Calculated properties

HISS gives trigonal Cu5Al3 in P3m1, #156 a theoretical bandgap energy of 0.00 eV.
r²SCAN+rVV10 predicts that monoclinic PbBiTe3 in P21/m, #11 has a N(E) within ~0.2 eV of EF of 0.386 states/eV per atom.